the reaction CHNH2* → CHNH* + H* on Co(0001)
functional: harmonic transition-state theory on rev-vdW-DF2
remark: this method missed its lab check on barriers
log10 of the forward rate constant in s⁻¹ (200 °C): 5.1
log10 of the forward rate constant in s⁻¹ (300 °C): 6.5
log10 of the forward rate constant in s⁻¹ (400 °C): 7.5
log10 of the backward rate constant in s⁻¹ (300 °C, per site at unit coverages): 1.0